DFT results

According to r²SCAN with HSE06 band edges, the interface between Au3Cu and ZnO(10-10) (remark: this method failed its lab check) has a φBn of 0.59 eV and a φBp of 1.91 eV.